DFT results

With HSE06-D3(BJ)//r²SCAN+rVV10, we obtain for the reaction Si-O-H* + SiCl4 → Si-O-SiCl3* + HCl (next cycle's ligand exchange; following O-H* + SiCl4 → O-SiCl3* + HCl and then O-SiCl3* + H2O → O-SiCl2(OH)* + HCl and then O-SiCl2(OH)* + H2O → O-SiCl(OH)2* + HCl and then O-SiCl(OH)2* + H2O → O-Si(OH)3* + HCl; the grafted Si is bonded to one O of the surface) on OH-terminated α-cristobalite SiO2(101) with 4.9 OH nm⁻² as single silanols (1.63 nm² supercell) a lowest unoccupied energy level of the product slab with respect to vacuum, without any gaseous by-product of -1.63 eV.